Computed values

r²SCAN+rVV10 predicts that Ba2NiRh (space group R3m) has an interband part of Im ε(ω) at a photon energy of 3 eV of 11 and an interband part of Im ε(ω) at a photon energy of 5 eV of 3.7.
r²SCAN predicts that BaGa3Sn (space group I4mm) has a mean Bader charge on barium atoms of 1.27 e, a mean Bader charge on gallium atoms of -0.25 e and a mean Bader charge on tin atoms of -0.53 e.
HSE gives Be2FrF5 (space group C2, No. 5) a calculated band-gap energy of 8.82 eV.
r²SCAN gives Al6Fe6Mg (space group Immm, No. 71) a largest spin magnetic moment in an atom-centered sphere of 2.33 μB and a min E(other magnetic orders) − min E(altermagnetic orders) of -109 meV per magnetic atom.
r²SCAN gives Ga3Sr (space group P6_3/mmc, No. 194) a mean Bader charge on strontium atoms of 1.35 e and a mean Bader charge on gallium atoms of -0.45 e.
r²SCAN+rVV10 predicts that SnPO3F (space group P2_1/c, No. 14) has a B0 of 26 GPa.
r²SCAN gives U2Ni3PtSi4 (space group P-4m2) a 5d orbital population per Pt atom (occupied states) of 8.8, an occupied Pt 5d band center relative to the Fermi level of -4.63 eV, a 3p orbital population per Si atom (occupied states) of 2.8 and an occupied Si 3p band center relative to the Fermi level of -3.77 eV.
r²SCAN predicts that Ag5Pb2O6 (space group P-31m) has an interband part of Im ε(ω) at a photon energy of 0.5 eV of 0.00, an interband part of Im ε(ω) at a photon energy of 0.75 eV of 0.01, an interband part of Im ε(ω) at a photon energy of 1 eV of 0.12, an interband part of Im ε(ω) at a photon energy of 1.25 eV of 1.3, an interband part of Im ε(ω) at a photon energy of 1.5 eV of 1.6 and an interband part of Im ε(ω) at a photon energy of 2 eV of 3.0.
r²SCAN gives Au6Cu5Fe (space group Immm, No. 71) a magnitude of the spin contribution to the iron magnetic moment in the presence of SOC of 3.26 μB.
r²SCAN predicts that SnScY (space group I4/mmm, No. 139) has an elastic stiffness constant C11 of 109 GPa, an elastic stiffness constant C12 of 46.9 GPa, an elastic stiffness constant C13 of 37.3 GPa, an elastic stiffness constant C33 of 156 GPa, an elastic stiffness constant C44 of 37.8 GPa and an elastic stiffness constant C66 of 56.8 GPa.
r²SCAN predicts that MnHfAs (space group P2_1/m, No. 11) has a net magnetization of 0.26 μB/atom.
r²SCAN+rVV10 gives Sn2PbCs2S4 (space group C2/m, No. 12) a first-neighbor distance r(Sn–S) of 2.50 Å, a first-neighbor distance r(Pb–S) of 2.95 Å and a first-neighbor distance r(Cs–S) of 3.38 Å.